## isolated neutral C–Bi diatomic system, lowest electronic state found, relative to the separate atoms
scalar-relativistic LDA results
remark: not checked against measurements; lacks spin-orbit coupling, which matters here
interaction energy (1.4 Å apart): 5.623 eV
interaction energy (1.5 Å apart): 1.100 eV
interaction energy (1.6 Å apart): -1.691 eV
interaction energy (1.8 Å apart): -4.137 eV
interaction energy (2 Å apart): -4.429 eV

## isolated neutral Al–Hg diatomic system, lowest electronic state found, relative to the separate atoms
scalar-relativistic ωB97M-V results
remark: not checked against measurements
interaction energy (0.6 Å apart): 853.8 eV
interaction energy (0.7 Å apart): 510.5 eV
interaction energy (0.8 Å apart): 320.4 eV
interaction energy (0.9 Å apart): 205.2 eV
interaction energy (1 Å apart): 130.6 eV
interaction energy (1.1 Å apart): 83.88 eV

## isolated neutral Si–Xe diatomic system, lowest electronic state found, relative to the separate atoms
scalar-relativistic Hartree-Fock results
remark: not checked against measurements
interaction energy (0.25 Å apart): 7999.7 eV
interaction energy (0.3 Å apart): 5345.5 eV
interaction energy (0.35 Å apart): 3682.3 eV
interaction energy (0.4 Å apart): 2596.0 eV
interaction energy (0.45 Å apart): 1886.1 eV
interaction energy (0.5 Å apart): 1413.0 eV

## isolated neutral Ru–Au diatomic system, lowest electronic state found, relative to the separate atoms
scalar-relativistic CCSD(T) results
remark: not checked against measurements
interaction energy (1.5 Å apart): 27.16 eV
interaction energy (1.6 Å apart): 17.06 eV
interaction energy (1.8 Å apart): 6.018 eV
interaction energy (2 Å apart): 0.873 eV
interaction energy (2.2 Å apart): -1.316 eV
interaction energy (2.4 Å apart): -2.066 eV

## isolated neutral P–Cl diatomic system, lowest electronic state found, relative to the separate atoms
scalar-relativistic CCSD(T) results
remark: not checked against measurements
interaction energy (1.6 Å apart): 0.217 eV
interaction energy (1.8 Å apart): -2.498 eV

## an isolated pair of neutral Ga and Ta atoms, lowest electronic state found, relative to the separate atoms
scalar-relativistic r2SCAN results
remark: not checked against measurements
interaction energy (0.8 Å apart): 447.4 eV
interaction energy (0.9 Å apart): 269.7 eV

## isolated neutral O–Re diatomic system, lowest electronic state found, relative to the separate atoms
scalar-relativistic CCSD(T) results
remark: not checked against measurements; lacks spin-orbit coupling, which matters here
interaction energy (1.4 Å apart): -2.220 eV
interaction energy (1.5 Å apart): -4.269 eV

## isolated neutral K–Hf diatomic system, lowest electronic state found, relative to the separate atoms
scalar-relativistic ωB97M-V results
remark: not checked against measurements; lacks spin-orbit coupling, which matters here
interaction energy (1.6 Å apart): 15.09 eV
interaction energy (1.8 Å apart): 7.470 eV
interaction energy (2 Å apart): 3.834 eV
interaction energy (2.2 Å apart): 2.067 eV
interaction energy (2.4 Å apart): 1.137 eV
interaction energy (2.6 Å apart): 0.603 eV